[DD-r2SCAN] wurtzite AlN (P63mc), C on N's site next to a vacancy of Al, in its lowest form at each charge (remark: not checked against measurements): trace of the relaxation volume tensor for q = -2, EF at the VBM = 6.5 Å³, relaxation volume in charge state -2 with the Fermi level at the conduction band minimum = -7.6 Å³, change in formation energy per unit tensile biaxial strain in the (001) plane for charge state -2 with the Fermi level at the valence band maximum = -508 meV/%, rate of change of formation energy with axial tensile strain, stress applied along [100] only, charge -2, electron chemical potential at the valence band maximum = -181 meV/%